Calculations on the (010) surface of In2PSb [P21/m] (8.3 Å film) with WC yield an electron work function of 4.4 eV.
With GGA-PBEsol, we obtain for Cl substituting for O in LaCr4Cu3O12 [Im-3] (1 in 24) a ΔE_sub of 2.8 eV.
Calculations on Au-site Cd (CdAu) (site 2 of 5) in TiAu9 [C2/m, no. 12] (1 out of 27) with HSE yield a density of states within about 0.4 eV of the Fermi energy of 0.316 states/eV per atom.
With HISS, we obtain for IrPTe (001) [P213, no. 198] (film thickness 9.0 Å) a computed band-gap energy of 1.0 eV.
Calculations on the (110) surface of BaCoTaO5 [C2/c] (10.6 Å film) with r²SCAN yield an E_vac − E_CBM of 3.6 eV.
With GGA-PBEsol, we obtain for Ca2Mg3Ag [P63/mmc] a volume of 25 Å3/atom.
With r²SCAN, we obtain for Ta4Mn (101) [I4/m, no. 87] (film thickness 8.6 Å) a mean NN distance of 2.544 Å, a vertical distance between the film's topmost and bottommost nuclei of 7.778 Å and a smallest interatomic separation of 2.376 Å.
Calculations on SrRuRhP2 [I-4m2, no. 119] with HSE03 yield a density of states within about 0.2 eV of the Fermi energy of 0.274 states/eV per atom.
With r2SCAN+SOC, we obtain for PdAu2Sn4 (110) [C2/m, no. 12] (film thickness 11.7 Å) (remark: doubtful: it includes the strain energy of another functional's geometry) a γ_surf of 0.8 J m-2.
Calculations on Se-site Bi (BiSe) (next to 4 Cd) in Cd7HgS6Se2 [P3m1, no. 156] (1 out of 6) with GAM (remark: doubtful: the moment doesn't fit the electron count, so bands are partly filled on this k-mesh) yield a net spin magnetization integrated over the cell of 0.751 μB and a maximum site-projected spin moment of 0.213 μB.
Calculations on the (100) surface of Sc3Ir2Cu [Cmmm] (6.8 Å film) with HSE yield a density of states within about 0.2 eV of the Fermi energy of 0.555 states/eV per atom.
Calculations on Te-site Br (BrTe) in 1T-silicon ditelluride [P-3m1, no. 164] (1 out of 18) with r2SCAN+rVV10 yield a density of states within about 0.4 eV of the Fermi energy of 0.336 states/eV per atom.